The (0001) face of stannic oxide (SnO<sub>2</sub>) (space group P3<sub>1</sub>21) (10.4 Å thick film) was studied in DFT-PBEsol, where its surface formation energy equals 0.60 J m⁻².
Within DFT (r2SCAN), In<sub>Ga</sub> in D019 Ti<sub>3</sub>Ga (1 in every 6 substituted) is found to have an energy of substitution of 0.82 eV.
Experiment gives BiFeO3 (R3c) an ordered moment of 3.75 μB (R3c, for Fe). rhombohedral BiFeO3 (space group R3c) was studied in LAK, where its largest local magnetic moment (spin contribution) equals 4.022 Bohr magnetons.
As<sub>S</sub> in 2H-molybdenum disulphide (1-in-16 doping, with +1.5% equibiaxial strain parallel to (0001)) was studied in DFT (LDA) (remark: doubtful: it includes the strain energy of another functional's geometry), where its energy of substitution equals 1.92 eV.
Within DFT (r2SCAN), a neutral As interstitial in Ag3As (space group P63/mmc) (24-atom cell) is found to have a mean density of states in a window of roughly ±0.4 eV centred on E<sub>F</sub> of 0.294 states/eV per atom.
Sn<sub>In</sub> in Sc<sub>2</sub>InN<sub>3</sub> (space group P-3m1) (1 in every 8 substituted) was studied in SCAN (remark: doubtful: it includes the strain energy of another functional's geometry), where its energy of substitution equals 0.84 eV.
Within MACE-MPA-0 (machine-learned potential), O substituting for N in ZrN (space group P-3m1) (1 in 18) is found to have an energy of substitution of -1.76 eV.
Within DFT-PBE, Si substituting for Ge (next to 3 Ir and 6 Pd) in IrPdGe (space group P31m) (1 in 9) is found to have an a-axis lattice constant of 6.455 Å, a unit-cell parameter c of 3.830 Å, an average nearest-neighbor distance at the 9-coordinate dopant site of 2.556 Å and a per-atom volume change ΔV/V<sub>0</sub> of -0.619 %.
N<sub>C</sub> (site 4 of 5) in silicon carbide (SiC) (space group P3m1) (1 in every 20 substituted) was studied in DFT (r2SCAN), where its a-axis lattice constant equals 3.073 Å, its unit-cell parameter c equals 12.56 Å, its average nearest-neighbor distance at the 4-coordinate dopant site equals 1.918 Å and its per-atom volume change ΔV/V<sub>0</sub> equals -0.526 %.
the Be<sub>2</sub>MnCo (110) surface (space group Fm-3m) (7.4 Å thick film) was studied in DFT-PBEsol, where its E<sub>vac</sub> − E<sub>F</sub> equals 5.05 eV.
Within revPBE, the AuSn<sub>2</sub> (111) surface (space group Fm-3m) (3.8 Å thick film) (remark: doubtful) is found to have a mean density of states in a window of roughly ±0.2 eV centred on E<sub>F</sub> of 0.554 states/eV per atom.
The (010) surface of TiW3 (space group Cmmm) (4.5 Å film) was studied in PET-OMAD-S (machine-learned potential), where its surface formation energy equals 2.95 J m⁻².
Ta2Pt2S5ClSe2 (space group P3m1) (far pair) was studied in r²SCAN+rVV10 (remark: doubtful: the cells may differ in a second way, such as a distortion that only some of them made, so their differences needn't come from the stated change), where its mean density of states in a window of roughly ±0.4 eV centred on E<sub>F</sub> equals 0.367 states/eV per atom.
the AlGa<sub>5</sub>N<sub>6</sub> (10-10) surface (space group P31m) (9.6 Å thick film) was studied in DFT-PBE, where its surface formation energy equals 1.65 J m⁻².
A neutral Cl vacancy in Na3Cl2I (space group P-3m1) (24-atom cell) was studied in DFT-PBE, where its calculated largest spacing between adjacent energy levels near the Fermi level equals 1.770 eV and its calculated ε(lowest unoccupied) − ε(highest occupied) equals 0.000 eV.
Neutral V<sub>Mo</sub> (next to 6 Se) in a sheet of WMo<sub>2</sub>S<sub>2</sub>Se<sub>4</sub> (supercell size: 27 atoms, reference: pure elements) was studied in PET-OMat-S (machine-learned potential), where its energy of formation equals 4.81 eV.